Simulation summary

1. Ni3RuSi2 (P21/m), (210) surface, no spin: DFT-r2SCAN surface formation energy 1.99 J m-2
2. hexagonal Y2O2S (P-3m1): DFT-HSE06 formation energy per atom -3.38 eV/atom
3. As4Se3 (Pnma): r²SCAN+D4 shear modulus of elasticity 6 GPa, Young's modulus E 14 GPa
4. Al5 Co4 Fe1 (No. 123): r²SCAN, with independent particles k (film, λ = 193 nm) 2.11, optical constant n of the film at a wavelength of 193 nm 2.37
5. Ag1 In1 S4 Zn2 (No. 121): r²SCAN+rVV10 mean atomic volume 21.6 Å^3/atom
6. Mn1 Sb2 Sr1 (No. 129): DFT-r2SCAN crystallographic density Dx 5.63 g cm⁻³, decomposition energy (negative if stable) 7 meV atom⁻¹, cohesion energy 3.29 eV/atom, Fermi-level density of states 0.16 per eV per atom
7. ordered Mg0.2Zn0.8Te (No. 82): DFT-r2SCAN mean atomic volume 29.6 Å^3/atom
8. YSbTe (Pnma), (210) surface: r²SCAN+rVV10 surface formation energy 0.81 J m-2
9. Cr1 Nb1 O6 Ra2 (No. 194): r²SCAN+U mean atomic volume 14.1 Å^3/atom
10. α-silver gallium oxide: r²SCANh formation energy per atom -1.43 eV/atom
11. strontium metavanadate(100) surface (No. 62): DFT-r2SCAN surface formation energy 0.60 J m-2
12. Al1 As3 In2 (No. 119): DFT-r2SCAN formation energy per atom -0.45 eV/atom
13. SrPd8Cu4 (I4/mmm): DFT-r2SCAN crystallographic density Dx 9.99 g cm⁻³, decomposition energy (negative if stable) 15 meV atom⁻¹, cohesion energy 4.09 eV/atom, Fermi-level density of states 0.57 per eV per atom
14. Ge1 In4 S3 (No. 139): DFT-r2SCAN root-mean-square Fermi speed ⟨v_F²⟩^(1/2) 9.22 10⁵ m/s
15. magnesium chromate(111) surface (No. 63), NM calculation: r²SCAN+rVV10 surface formation energy 0.83 J m-2
16. orthorhombic Sr2Ge (Pnma): DFT-HSE06 theoretical Eg 0.79 eV